With r²SCAN+rVV10, we obtain for HCl-modified GaN(0001) (1.0 HCl adsorbed per nm², top Ga initially 75% NH₂-capped and 25% NH₃-capped) (cell area 1.05 nm²) (remark: a rebuilt layer, which a real surface needn't reach; the polar slab has an unscreened field) a broken backbonds per supercell of 3.
Calculations on an O atom (neighbours Ga at 1.84 Å (which has 4 O), Zn at 2.03 Å (4 O), In at 2.17 Å (6 O), In at 2.20 Å (6 O)) in amorphous multicomponent oxide with In, Ga and Zn cations in a mole ratio of 2:1:3 (pristine structure from quench run 3) with LAK ΔSCF on r²SCAN geometries (remark: not checked against measurements; a learned potential made the glass) yield a ΔEB(O 1s) with respect to the pristine-film O average of 0.07 eV.